DFT results

When InScAl2N4 (space group Cm) (lattice fixed to that of InGaAl2N4) is calculated with PBEsol, the mean distance to the nearest neighbour is 1.910 Å and the mean distance from the Sc site to its 4 nearest neighbours is 2.019 Å.
We ran PBE on Ca2Zn3Si (space group R-3m) (lattice fixed to that of Ca2Hg3Si) and found that its mean distance to the nearest neighbour is 3.121 Å and its mean distance from the Zn site to its 6 nearest neighbours is 2.957 Å.
We ran PBEsol on La11Ni4In9 (space group Cmmm) (+2.25% shear strain between [001] and [010]) and found that its mean distance to the nearest neighbour is 2.979 Å, its shortest distance from In to its first shell of neighbours is 2.938 Å and its longest distance from In to its first shell of neighbours is 3.781 Å.
We ran PBE on Ti2CN (space group P3m1) (+2.4% strain along the [0001] axis, no transverse cell relaxation) and found that its mean distance to the nearest neighbour is 2.150 Å, its shortest distance from Ti to its first shell of neighbours is 2.137 Å and its longest distance from Ti to its first shell of neighbours is 2.195 Å.
When InAsO4 (space group Cmcm) is calculated with LDA (remark: doubtful), the mean distance to the nearest neighbour is 1.749 Å and the mean distance from the As site to its 4 nearest neighbours is 1.690 Å.
When In3GaSe4 (space group I-42m) (+1% (001) biaxial strain, out-of-plane dimension fixed) is calculated with LDA, the mean distance to the nearest neighbour is 2.646 Å, the shortest distance from In to its first shell of neighbours is 2.591 Å and the longest distance from In to its first shell of neighbours is 3.397 Å.
When MgSiN2 (space group P3m1) (+1.5% (0001) biaxial strain, out-of-plane dimension fixed) is calculated with PBE, the mean distance to the nearest neighbour is 1.806 Å, the shortest distance from Si to its first shell of neighbours is 1.652 Å and the longest distance from Si to its first shell of neighbours is 1.652 Å.
When RbCuF3 (space group Pm-3m) (on the lattice of RbMnF3) is calculated with PBEsol, the mean distance to the nearest neighbour is 2.278 Å and the mean distance from the Cu site to its 6 nearest neighbours is 2.104 Å.
We ran PBE on Zn2SnGeO6 (space group R3) (+1.5% biaxial strain in the (0001) plane, other dimensions held) and found that its mean distance to the nearest neighbour is 1.986 Å, its shortest distance from Zn to its first shell of neighbours is 2.025 Å and its longest distance from Zn to its first shell of neighbours is 2.045 Å.
When RhPd (space group P4/mmm) (-3.6% strain along the [110] axis, no transverse cell relaxation) is calculated with PBEsol, the mean distance to the nearest neighbour is 2.652 Å, the shortest distance from Rh to its first shell of neighbours is 2.652 Å and the longest distance from Rh to its first shell of neighbours is 2.701 Å.
We ran PBEsol on Ir3Al4 (space group C2/m) (lattice fixed to that of Ni3Al4) and found that its mean distance to the nearest neighbour is 2.405 Å and its mean distance from the Ir site to its first shell of neighbours is 2.594 Å.
When InGaAl2N4 (space group Cm) (+2% (001) biaxial strain, out-of-plane dimension fixed) is calculated with PBEsol, the mean distance to the nearest neighbour is 1.953 Å, the shortest distance from Al to its first shell of neighbours is 1.897 Å and the longest distance from Al to its first shell of neighbours is 1.994 Å.
We ran PBEsol on BaSrHfTiO6 (space group Pmmm) (+2% (100) biaxial strain, out-of-plane dimension fixed) and found that its mean distance to the nearest neighbour is 2.183 Å, its shortest distance from Ba to its first shell of neighbours is 2.901 Å and its longest distance from Ba to its first shell of neighbours is 2.902 Å.
We ran PBE on a 2D form of ZrSSe and found that its mean distance to the nearest neighbour is 2.615 Å, its height between the outermost atoms is 3.027 Å, its lattice constant a is 3.740 Å and its mean distance from the Zr site to its 6 nearest neighbours is 2.639 Å.
We ran PBEsol on Te2MoO9 (space group Cmmm) (lattice fixed to that of W2MoO9) and found that its mean distance to the nearest neighbour is 1.907 Å and its mean distance from the Te site to its 6 nearest neighbours is 1.928 Å.
We ran PBEsol on Zn3HgSe4 (space group Pm) (-1.5% biaxial strain in the (010) plane, other dimensions held) and found that its mean distance to the nearest neighbour is 2.439 Å, its shortest distance from Se to its first shell of neighbours is 2.393 Å and its longest distance from Se to its first shell of neighbours is 2.602 Å.
When Ga3NAs2 (space group I-4m2) (lattice fixed to that of Al3NAs2) is calculated with PBEsol, the mean distance to the nearest neighbour is 2.218 Å and the mean distance from the Ga site to its first shell of neighbours is 2.218 Å.
We ran PBEsol on TiTaC2 (space group R-3m) (lattice fixed to that of HfTaC2) and found that its mean distance to the nearest neighbour is 2.262 Å and its mean distance from the Ti site to its 6 nearest neighbours is 2.261 Å.
We ran PBEsol on NiRu (space group R-3m) (+3.6% (0001) biaxial strain, out-of-plane dimension fixed) and found that its mean distance to the nearest neighbour is 2.555 Å, its shortest distance from Ru to its first shell of neighbours is 2.603 Å and its longest distance from Ru to its first shell of neighbours is 2.699 Å.
We ran PBEsol on GaAlN2 (space group P3m1) (+4.5% biaxial strain in the (0001) plane, other dimensions held) and found that its mean distance to the nearest neighbour is 1.958 Å, its shortest distance from Ga to its first shell of neighbours is 1.993 Å and its longest distance from Ga to its first shell of neighbours is 1.999 Å.
We ran PBEsol on pyrophanite (MnTiO3) (+2% strain along the [0001] axis, no transverse cell relaxation) and found that its mean distance to the nearest neighbour is 1.930 Å, its shortest distance from Mn to its first shell of neighbours is 2.083 Å and its longest distance from Mn to its first shell of neighbours is 2.235 Å.
We ran PBEsol on Zr3CrN4 (space group Pm-3m) (on the lattice of HfZr3N4) and found that its mean distance to the nearest neighbour is 2.269 Å and its mean distance from the Cr site to its 6 nearest neighbours is 2.269 Å.
When Sc4InN5 (space group R-3m) (+1.5% (0001) biaxial strain, out-of-plane dimension fixed) is calculated with PBEsol, the mean distance to the nearest neighbour is 2.267 Å, the shortest distance from N to its first shell of neighbours is 2.245 Å and the longest distance from N to its first shell of neighbours is 2.324 Å.
We ran PBEsol on Co2Ni2Cu (space group R-3m) (+3% (0001) biaxial strain, out-of-plane dimension fixed) and found that its mean distance to the nearest neighbour is 2.463 Å, its shortest distance from Ni to its first shell of neighbours is 2.447 Å and its longest distance from Ni to its first shell of neighbours is 2.526 Å.
When Ga4AlP5 (space group R3m) (+2.25% shear deformation between [11-20] and [1-100]) is calculated with r2SCAN, the mean distance to the nearest neighbour is 2.352 Å, the shortest distance from Al to its first shell of neighbours is 2.353 Å and the longest distance from Al to its first shell of neighbours is 2.369 Å.
We ran PBEsol on CuAlNBr (space group I2_12_12_1) (+1.6% (001) biaxial strain, out-of-plane dimension fixed) and found that its mean distance to the nearest neighbour is 2.036 Å, its shortest distance from N to its first shell of neighbours is 1.845 Å and its longest distance from N to its first shell of neighbours is 1.930 Å.
When TlAlF4 (space group I4/mcm) (+1.5% (110) biaxial strain, out-of-plane dimension fixed) is calculated with PBEsol, the mean distance to the nearest neighbour is 1.994 Å, the shortest distance from F to its first shell of neighbours is 1.792 Å and the longest distance from F to its first shell of neighbours is 1.851 Å.
When PtCoPd (space group P3m1) (lattice fixed to that of FeCoPd) is calculated with PBE, the mean distance to the nearest neighbour is 2.512 Å and the mean distance from the Pt site to its 12 nearest neighbours is 2.665 Å.
We ran PBE on GeSiO4 (space group Cmmm) (+1% biaxial strain in the (100) plane, other dimensions held) and found that its mean distance to the nearest neighbour is 1.833 Å, its shortest distance from O to its first shell of neighbours is 1.824 Å and its longest distance from O to its first shell of neighbours is 1.979 Å.
We ran PBE on BaPbZr2O6 (space group Pmm2) (-3.6% strain along the [100] axis, no transverse cell relaxation) and found that its mean distance to the nearest neighbour is 2.173 Å, its shortest distance from O to its first shell of neighbours is 2.007 Å and its longest distance from O to its first shell of neighbours is 2.251 Å.
We ran PBE on calcite-type MgCO3 (+3% (11-20) biaxial strain, out-of-plane dimension fixed) and found that its mean distance to the nearest neighbour is 1.471 Å, its shortest distance from Mg to its first shell of neighbours is 2.148 Å and its longest distance from Mg to its first shell of neighbours is 2.208 Å.
We ran PBEsol on CoMn (space group R-3m) (on the lattice of CoAl) and found that its mean distance to the nearest neighbour is 2.466 Å and its mean distance from the Mn site to its 12 nearest neighbours is 2.574 Å.